First-principles data

Compound; Space group; Functional; Width of hyperbolic range [eV]; Mean interband ε2 from 800 to 2500 nm
Sc2RuRh; P4/mmm; r²SCAN; 0.00; 24
BaPtAuSn2; P4/nmm; r²SCAN; 0.00; 26
Sr3Cu6Ga5; Immm, #71; r²SCAN; 0.00; 36
SrAg12; I4/mmm; r²SCAN; 0.00; 40
SrPt2Ga2; P4/nmm, #129; r²SCAN; 0.00; 44
bismuth phosphide; C2/m, #12; r²SCAN+rVV10; 1.22; 16
MgPd2In6; C2/m, #12; r²SCAN; 0.00; 53
Mg6IrZn12; R-3, #148; r²SCAN; 0.00; 66
ZrTa2Mo; Immm, #71; r²SCAN; 0.00; 35
CaScGa3; Cmcm, #63; r²SCAN; 0.00; 24
TaRu7; P-6m2, #187; r²SCAN; 0.00; 65
Mn2Ni3Ga; P-3m1; r²SCAN; 0.00; 18